Calculated properties

formula, case, functional, remark, result
"hydroxylated α-Al2O3(1-102), with 4.1 terminal OH and 4.1 bridging OH per nm²", "C atom (in C5H7O2; bonded to H and 2 C) of reacted acetylacetone (enol) (split into C5H7O2 (on Al) and H (on O)), coverage 0.82 per nm²", r2SCAN ΔSCF on r2SCAN+rVV10 geometries, other products may be lower, BE(C 1s) relative to E_vac of the surface prior to adsorption (single-line experimental calibration) 289.57 eV
"Si(100)-(2×1), with one F on each dimer atom", "C atom (in C4H10Al; bonded to 3 H and C; one of 2 alike) of reacted AlEt3 (split into C4H10AlF (with F from the slab, on F) and C2H5 (on Si)), coverage 0.85 per nm²", PBEsol ΔSCF on r2SCAN+rVV10 geometries, "its lab check passed, but had no case like this; other products may be lower", BE(C 1s) relative to E_vac of the surface prior to adsorption (single-line experimental calibration) 290.06 eV
bare (110)-oriented tungsten surface, "C atom (in CH3O; bonded to 3 H and O) of reacted Si(nPr)(OMe)3 (split into C5H13O2Si (on W) and CH3O (on W)), at a coverage of 0.67/nm²", RPBE ΔSCF on r2SCAN+rVV10 geometries, "its lab check passed, but had no case like this; other products may be lower", BE(C 1s) relative to the Fermi edge with single-line experimental calibration 285.96 eV
"Ir(111)-(2×2)-O (θ = 1/4, fcc sites)", "C atom (bonded to H, 2 C and Ir; C-C 1.45 to 1.53 Å, C-Ir 2.17 Å) of intact adsorbed (1,3-cyclohexadiene)(methylcyclopentadienyl)iridium, at a coverage of 0.98/nm²", PBEsol ΔSCF on r2SCAN+rVV10 geometries, "its lab check passed, but had no case like this; partly dissociated, with a bond stretched by over 18%; a bond of the surface opens", BE(C 1s) relative to the Fermi edge with single-line experimental calibration 283.63 eV
amorphous Ta2O5 with 4.7 OH groups/nm², "C atom (in C3H8AlO2; bonded to 3 H and C; one of 2 alike) of the adsorbed product of the step O-AlMe(OiPr)* + H2O → O-Al(OH)(OiPr)* + CH4 (earlier: AlMe2(OiPr) monomer binds at O-H and loses Me as CH4), at a coverage of 0.79/nm²", r2SCAN ΔSCF on r2SCAN+rVV10 geometries, "its lab check passed, but had no case like this; one small patch, and a learned potential made the glass; the surface is metastable, as it has a lower form; the product may have lower forms", BE(C 1s) relative to E_vac of the surface prior to adsorption (single-line experimental calibration) 289.18 eV
bare (111)-oriented palladium surface, "C atom (bonded to 3 H and O) of intact adsorbed MeOH, at a coverage of 0.95/nm²", RPBE ΔSCF on r2SCAN+rVV10 geometries, -, BE(C 1s) relative to the Fermi edge with single-line experimental calibration 285.85 eV
bare (111)-oriented copper surface, "C atom (bonded to 3 H and N; one of 6 alike) of intact adsorbed As(NMe2)3, at a coverage of 1.14/nm²", RPBE ΔSCF on r2SCAN+rVV10 geometries, "its lab check passed, but had no case like this; the hole is probably overscreened in this small cell", BE(C 1s) relative to the Fermi edge with single-line experimental calibration 285.76 eV
"ZrO2(-111) (monoclinic, clean surface)", "C atom (bonded to 3 H and C; 1.8 Å above the adsorbate-free surface's top heavy atom) of intact adsorbed GaEt3, at a coverage of 0.75/nm²", PBEsol ΔSCF on r2SCAN+rVV10 geometries, "its lab check passed, but had no case like this", BE(C 1s) relative to E_vac of the surface prior to adsorption (single-line experimental calibration) 289.59 eV
bare (0001)-oriented cobalt surface, "C atom (in C5MoO5; bonded to O and Mo, and to 2 Co of the surface) of the adsorbed product of the step Mo(CO)6 → Mo(CO)5* + CO*, at a coverage of 1.19/nm²", RPBE ΔSCF on r2SCAN+rVV10 geometries, "its lab check passed, but had no case like this; the product may have lower forms", BE(C 1s) relative to the Fermi edge with single-line experimental calibration 285.42 eV
(0001) face of beta-Si3N4 with surface densities of 6.0 nm⁻² F and 6.0 nm⁻² NH, "C atom (in CH3; bonded to 3 H, and to Si of the surface) of reacted HfCp2Me2 (split into C11H13FHf (with F from the slab, with no bond to the surface) and CH3 (on Si)), at a coverage of 0.67/nm²", HSE06 ΔSCF on r2SCAN+rVV10 geometries, "its lab check passed, but had no case like this; other products may be lower", BE(C 1s) relative to E_vac of the surface prior to adsorption (single-line experimental calibration) 289.42 eV
amorphous SiO2 with 4.1 OH per nm², "C atom (in C3H7O2V; bonded to 3 H and C; one of 2 alike) of the adsorbed product of the step O-H* + O-VO(OiPr)2* → (O)2VO(OiPr)* + iPrOH (earlier: VO(OiPr)3 binds at O-H and loses OiPr as iPrOH), coverage 0.69 per nm²", PBEsol ΔSCF on r2SCAN+rVV10 geometries, "its lab check passed, but had no case like this; one small patch, and a learned potential made the glass; the surface is metastable, as it has a lower form; the product may have lower forms", BE(C 1s) relative to E_vac of the surface prior to adsorption (single-line experimental calibration) 290.43 eV
clean Ge(100)-p(2×2) with buckled dimers, "C atom (bonded to 2 H, O and C; one of 4 alike) of intact adsorbed Si(OEt)4, at a coverage of 0.78/nm²", PBEsol ΔSCF on r2SCAN+rVV10 geometries, "its lab check passed, but had no case like this", BE(C 1s) relative to E_vac of the surface prior to adsorption (single-line experimental calibration) 291.67 eV
"hydroxylated monoclinic HfO2(-111) slab carrying 2.3 terminal OH groups, 2.3 bridging OH groups and 2.3 H2O molecules per square nanometer of surface", "C atom (in C5H7O2; bonded to 3 H and C; C-C 1.49 Å) of reacted acetylacetone (enol) (split into C5H7O2 (on Hf) and H (on O)), at a coverage of 0.76/nm²", r2SCAN ΔSCF on r2SCAN+rVV10 geometries, "its lab check passed, but had no case like this; other products may be lower", BE(C 1s) relative to E_vac of the surface prior to adsorption (single-line experimental calibration) 289.55 eV
hydroxylated anatase TiO2(001) surface (4.7 terminal OH/nm²), "C atom (in C4H8O; bonded to H, O and C, and to O of the surface) of reacted butanal (turned into C4H9O2 (with OH from the slab, on Ti)), at a coverage of 0.78/nm²", r2SCAN ΔSCF on r2SCAN+rVV10 geometries, the real surface's full reconstruction is left out; other products may be lower, BE(C 1s) relative to E_vac of the surface prior to adsorption (single-line experimental calibration) 293.26 eV
clean (11-20) surface of the 4H polytype of SiC, "surface C atom (bonded to 3 Si, and to Si of the adsorbate; level with the adsorbate-free surface's top heavy atom) beside reacted SiH2Cl2 (split into ClH2Si (on C and Si) and Cl (on Si)), at a coverage of 0.93/nm²", r2SCAN ΔSCF on r2SCAN+rVV10 geometries, "its lab check passed, but had no case like this; other products may be lower", "BE(C 1s) relative to E_vac of the surface prior to adsorption (single-line experimental calibration) 288.83 eV; binding energy offset of the carbon 1s photoemission peak from the substrate's own peak 1.02 eV; C 1s XPS shift due to initial-state effects, measured from the substrate's own peak 0.91 eV; final-state term of ΔEB(C 1s) relative to the substrate peak 0.11 eV"
"hydroxylated MgO(111), with 13.1 bridging OH per nm²", "C atom (in C5H7O2, which has no bond to the surface; bonded to H and 2 C) of reacted acetylacetone (enol) (split into C5H7O2 (with no bond to the surface) and H (on O)), coverage 1.09 per nm²", r2SCAN ΔSCF on r2SCAN+rVV10 geometries, other products may be lower, BE(C 1s) relative to E_vac of the surface prior to adsorption (single-line experimental calibration) 287.44 eV
bare Ru(0001), "C atom (bonded to O and S) of intact adsorbed COS, coverage 0.99 per nm²", PBEsol ΔSCF on r2SCAN+rVV10 geometries, "its lab check passed, but had no case like this; at best metastable, as a reacted form is lower", BE(C 1s) relative to the Fermi edge with single-line experimental calibration 286.73 eV
clean Si0.5Ge0.5(100)-p(2×2) with buckled dimers, "C atom (in C2H6Ga; bonded to 3 H and Ga; one of 2 alike) of reacted GaMe3 (split into C2H6Ga (on Ge) and CH3 (on Si)), at a coverage of 0.82/nm²", HSE06 ΔSCF on r2SCAN+rVV10 geometries, "its lab check passed, but had no case like this; one random arrangement of the alloy; other products may be lower", BE(C 1s) relative to E_vac of the surface prior to adsorption (single-line experimental calibration) 288.77 eV
bare (111)-oriented platinum surface, "C atom (in C4H10AlO; bonded to 3 H and Al) of the adsorbed product of the step AlMe2(OiPr) → AlMe(OiPr)* + Me*, at a coverage of 0.94/nm²", RPBE ΔSCF on r2SCAN+rVV10 geometries, "its lab check passed, but had no case like this; the program warned about the relaxation's electronic state; the product may have lower forms", BE(C 1s) relative to the Fermi edge with single-line experimental calibration 283.01 eV
bare (111)-oriented aluminum surface, "C atom (in C3H9Si; bonded to 3 H and Si; one of 3 alike) of the adsorbed product of the step SiHMe3 → SiMe3* + H*, at a coverage of 0.91/nm²", PBEsol ΔSCF on r2SCAN+rVV10 geometries, "its lab check passed, but had no case like this; the product may have lower forms", BE(C 1s) relative to the Fermi edge with single-line experimental calibration 284.03 eV
hydroxylated cubic bixbyite In2O3(111) (3.4 bridging OH/nm²), "C atom (in C4H10Ga; bonded to 2 H, C and Ga; C-C 1.53 Å, C-Ga 1.98 Å) of the adsorbed product of the step O-H* + GaEt3 → O-GaEt2* + C2H6, at a coverage of 0.56/nm²", HSE06 ΔSCF on r2SCAN+rVV10 geometries, "its lab check passed, but had no case like this; the product may have lower forms", BE(C 1s) relative to E_vac of the surface prior to adsorption (single-line experimental calibration) 288.31 eV
"amorphous Si2N2O surface with NH2, OH and NH densities of 1.7, 3.4 and 3.4 nm⁻², respectively", "C atom (bonded to 3 H and In; one of 3 alike) of intact adsorbed InMe3, at a coverage of 0.85/nm²", HSE06 ΔSCF on r2SCAN+rVV10 geometries, "its lab check passed, but had no case like this; one small patch, and a learned potential made the glass; the surface is metastable, as it has a lower form", BE(C 1s) relative to E_vac of the surface prior to adsorption (single-line experimental calibration) 288.18 eV
hydrogen-free diamond(100) (2×1) symmetric-dimer surface, "surface C atom (bonded to 3 C, and to C of the adsorbate; 0.1 Å above the adsorbate-free surface's top heavy atom) beside reacted SiMe3Cl (split into C2H6ClSi (on C) and CH3 (on C)), at a coverage of 0.99/nm²", r2SCAN ΔSCF on r2SCAN+rVV10 geometries, "its lab check passed, but had no case like this; other products may be lower", "BE(C 1s) relative to E_vac of the surface prior to adsorption (single-line experimental calibration) 290.66 eV; binding energy offset of the carbon 1s photoemission peak from the substrate's own peak -0.29 eV; C 1s XPS shift due to initial-state effects, measured from the substrate's own peak -0.26 eV; final-state term of ΔEB(C 1s) relative to the substrate peak -0.03 eV"
bare (111)-oriented rhodium surface, "C atom (bonded to N and 3 C) of intact adsorbed tBuNH2, at a coverage of 1.01/nm²", RPBE ΔSCF on r2SCAN+rVV10 geometries, "its lab check passed, but had no case like this; the hole is probably overscreened in this small cell", BE(C 1s) relative to the Fermi edge with single-line experimental calibration 286.29 eV
bare AlN(10-10) surface, "C atom (in C6H16NSi; bonded to H, 2 C and N; one of 2 alike) of reacted SiH3(NiPr2) (split into C6H16NSi (on Al and N) and H (on Al)), at a coverage of 1.08/nm²", PBEsol ΔSCF on r2SCAN+rVV10 geometries, "its lab check passed, but had no case like this; other products may be lower", BE(C 1s) relative to E_vac of the surface prior to adsorption (single-line experimental calibration) 291.65 eV
"TiN(111), with a full layer of O in the places of the next N, and H on one O in three", "C atom (in C2H5Zn; bonded to 3 H and C) of the adsorbed product of the step O-H* + ZnEt2 → O-ZnEt* + C2H6, coverage 1.08 per nm²", RPBE ΔSCF on r2SCAN+rVV10 geometries, "its lab check passed, but had no case like this; an idealized termination; the product may have lower forms; the hole is probably overscreened in this small cell", BE(C 1s) relative to the Fermi edge with single-line experimental calibration 285.64 eV
bare Cu2O(111) surface, "C atom (in C5HF6O2; bonded to 3 F and C; one of 2 alike) of reacted hexafluoroacetylacetone (enol) (split into C5HF6O2 (on Cu) and H (on O)), at a coverage of 0.81/nm²", HSE06 ΔSCF on r2SCAN+rVV10 geometries, "its lab check passed, but had no case like this; another termination may be more stable; the surface is metastable, as it has a lower form; includes a rearrangement of the slab; other products may be lower; less sure, as electrons probably drifted into a level that the hole pulls down", BE(C 1s) relative to E_vac of the surface prior to adsorption (single-line experimental calibration) 297.76 eV
bare GaN(10-10) surface, "C atom (bonded to H, O and 2 C) of intact adsorbed iPrOH, at a coverage of 1.01/nm²", HSE06 ΔSCF on r2SCAN+rVV10 geometries, "its lab check passed, but had no case like this; at best metastable, as a reacted form is lower", BE(C 1s) relative to E_vac of the surface prior to adsorption (single-line experimental calibration) 291.81 eV
Mo(110)-(2×1) with 0.5 ML of O in threefold hollow sites, "C atom (in C12H30HfN3; bonded to 2 H, N and C; one of 6 alike) of reacted Hf(NEt2)4 (split into C12H30HfN3 (on O) and C4H10N (on Mo)), at a coverage of 0.55/nm²", r2SCAN ΔSCF on r2SCAN+rVV10 geometries, "its lab check passed, but had no case like this; other products may be lower", BE(C 1s) relative to the Fermi edge with single-line experimental calibration 285.46 eV
bare (010) face of beta-Ga2O3, "C atom (bonded to 2 H, O and C) of intact adsorbed EtOH, at a coverage of 0.73/nm²", r2SCAN ΔSCF on r2SCAN+rVV10 geometries, "its lab check passed, but had no case like this; the surface is metastable, as it has a lower form", BE(C 1s) relative to E_vac of the surface prior to adsorption (single-line experimental calibration) 292.63 eV
bare Ti(0001), "C atom (in C6H12NSi2; bonded to H and Si, and to 3 Ti of the surface; one of 3 alike) of reacted SiMe3(NHSiMe3) (split into C6H12NSi2 (on Ti) and 7 × H (on Ti)), coverage 0.84 per nm²", r2SCAN ΔSCF on r2SCAN+rVV10 geometries, "its lab check passed, but had no case like this; other products may be lower", BE(C 1s) relative to the Fermi edge with single-line experimental calibration 282.24 eV
"bare CoSi2(111), ending in a Si-Co-Si trilayer", "C atom (bonded to O and Co; one of 7 alike) of intact adsorbed Co2(CO)8, coverage 0.91 per nm²", RPBE ΔSCF on r2SCAN+rVV10 geometries, "its lab check passed, but had no case like this; at best metastable, as a reacted form is lower", BE(C 1s) relative to the Fermi edge with single-line experimental calibration 286.48 eV